When magnesium-doped ZnO, rocksalt phase, doping level 50% of cation sites (unstressed, disorder represented by a single Zn24Mg24O48 quasirandom cell) is calculated with DFT (r2SCAN) (remark: the same calculation in r2SCAN+rVV10 missed its lab check), the total energy difference with respect to the wurtzite phase is -6.8 meV per formula unit.

When gadolinium-doped Al0.67Sc0.33N, rocksalt phase, doping level 16.7% of cation sites (unstressed, disorder represented by a single Al24Sc16Gd8N48 quasirandom cell) is calculated with DFT (LDA) (remark: the same calculation in r2SCAN+rVV10 missed its lab check), the total energy difference with respect to the wurtzite phase is 56.5 meV per formula unit.